- Ni19Ge12(0 0 1) surface in No. 5, outermost layer Ni2Ge3, subsurface 3 Ni, Ni2Ge3, 3 Ni and NiGe3: r²SCAN electron work function 4.54 eV
- Ca5Sn2As6 in Pbam, (010) surface, ending in Ca over As, from the bulk band edges: HSE conduction band minimum below the vacuum level 1.94 eV
- wurtzite ZnO, Al_Zn–v_Zn center: HSE (remark: shallow levels aren't counted) max. stable charge state 1 e, lowest charge at which the defect is stable -1 e
- C6H3N2SBr in No. 2, v_Br, atomic chemical potentials pinned by the products of host decomposition: r2SCAN+rVV10 with HSE06 band edges (remark: further charges may be stable) formation energy with the Fermi level at midgap 2.38 eV
- α-Al2O3, Cl_O–Si_Al center: HSE (remark: some electrons of Si_Al(-2) may be the host's own) pair binding energy for (Cl_O-Si_Al)^- from Cl_O^+ + Si_Al^2- (energy released on pairing) 2.01 eV
- Ir2Si in Pnma, (001) surface, ending in Ir over Si: r²SCAN electron work function 5.05 eV
- CaTi2O4-type MgCr2O4(1 3 0) surface, outermost layer O, subsurface Mg, from the bulk band edges: r2SCAN+U conduction band minimum below the vacuum level 1.75 eV
- La4RuN in No. 12: r2SCAN+rVV10 ΔH_f -0.60 eV per atom
- MgZnTe2(10-14) surface in No. 160, outermost layer a half-occupied layer of MgZn, subsurface Te: r2SCAN+rVV10 average surface formation energy 0.55 J m⁻², energy of occupied surface states above the valence band maximum 0.50 eV, half the trace of the mean surface stress tensor (tensile positive) -0.3 N/m
- FeZn13(0 0 1) surface in No. 12, outermost layer a half-occupied layer of Zn, subsurface Zn and 2 Zn: r²SCAN electron work function 4.09 eV
- PdSO4 in No. 15, v_Pd, under the most favorable growth conditions for the defect: r2SCAN with HSE06 band edges (remark: further charges may be stable) formation energy with the Fermi level at midgap 1.35 eV
- FeMo3S4 in P-1, (100) surface, ending in Fe over S: r²SCAN mean of the two principal surface stresses (tension positive) -1.3 N/m